GaPt5P (P4/mmm), Cd on the Ga site (Cd_Ga), 1 out of 4 / GGA-PBEsol / ΔE_sub 0.64 eV
Au3Cu2Ge (P4/mmm) / r²SCAN / density of states within about 0.2 eV of the Fermi energy 0.299 states/eV per atom
NbCoP (Pnma), (100) surface, 6.1 Å film / HSE / density of states within about 0.2 eV of the Fermi energy 0.310 states/eV per atom
Ga2Al3PSb4 (C2) / GGA-PBEsol (remark: doubtful: it relaxed to a cell whose proportions differ from the given one's by over 8%) / hole effective mass (harmonic mean over directions) 0.126 m_e
(110) AlFeCrHf surface (F-43m), film 8.6 angstroms in thickness / MACE-MPA-0 (machine-learned potential) / specific surface energy 1.84 J/m²
PdMnNb2 (P4/mmm) / r²SCAN / theoretical band gap 0.00 eV
Na2PtI6 (R-3) / PET-OMat-S+D3(BJ) (machine-learned potential) / cell volume per atom 33.4 Å³ per atom
(100) SnAu surface (Pnma), film 8.7 angstroms in thickness / HSE / density of states within about 0.2 eV of the Fermi energy 0.405 states/eV per atom
hexagonal WN (P-6m2), Co on the W site (Co_W), 1 out of 18 / GGA-PBEsol / ΔE_sub -0.99 eV
NiRuIr2La2 (C2/m) / r²SCAN / La2Ru3Ni–La2Ir3Ni mixing energy (R-3m endmembers as reference) 5.629 meV per atom
GaAlK2Se4 (C2) / GGA-PBEsol / cell volume per atom 29.1 Å³ per atom
La8SiBi5 (I-4), neutral Bi monovacancy (V_Bi) (site 1 of 2), 28-atom host supercell / GGA-PBEsol / density of states within about 0.4 eV of the Fermi energy 0.990 states/eV per atom
CoSbTe (P2_1/c) / DFT-LDA / theoretical band gap 0.00 eV
BaAg2Ge2 (I4/mmm), (100) surface, 4.6 Å film / r2SCAN+SOC / density of states within about 0.2 eV of the Fermi energy 0.674 states/eV per atom
BiIrTi6 (Pm-3), Co on the Ir site (Co_Ir), 1 out of 4 / PBEsol+DMFT / largest lasting magnetic moment of any d shell in the paramagnetic regime 0.193 Bohr magnetons / largest equal-time local magnetic moment of any d shell 1.670 Bohr magnetons
(11-20) Mo4NbTa2Ti surface (R-3m), film 11.3 angstroms in thickness / DFT-LDA (remark: doubtful: it includes the strain energy of another functional's geometry) / specific surface energy 3.03 J/m²
KLi2F3 (I4/mmm) / vdW-DF2 (remark: doubtful: it includes the strain energy of another functional's geometry) / ΔE_f -3.19 eV atom⁻¹
Pd4Hf3 (R-3), neutral Hf-on-Pd antisite defect (Hf_Pd) (12-fold site), 28-atom host supercell / GGA-PBEsol / density of states within about 0.4 eV of the Fermi energy 0.758 states/eV per atom
In5P3Sb2 (C2) / HISS+SOC / theoretical band gap 0.97 eV
MgCu2P2O8 (C2), neutral Cu vacancy (site 1 of 2), 52-atom cell / r2SCANh / theoretical widest band gap in the vicinity of the Fermi level 1.271 eV / theoretical gap between the highest occupied and lowest unoccupied levels 0.075 eV / net spin magnetisation per cell 7 Bohr magnetons / largest local magnetic moment (spin contribution) 0.891 Bohr magnetons
WNbS2Se2 (C2/m), sheet, 1 ML / optB88-vdW (remark: doubtful: it includes the strain energy of another functional's geometry) / ΔE_f -0.84 eV atom⁻¹
(100) BiSc2SbO8 surface (Cmmm), film 10.0 angstroms in thickness / LAK / theoretical band gap 0.00 eV
(001) Nb3CN2 surface (Immm), film 14.1 angstroms in thickness / GGA-PBEsol / work function 3.50 eV
YLa2Mg (C2/m) / GGA-PBEsol (remark: doubtful: it relaxed to a cell whose proportions differ from the given one's by over 8%; without LO-TO splitting) / highest-frequency Γ mode without LO–TO splitting 202 cm⁻¹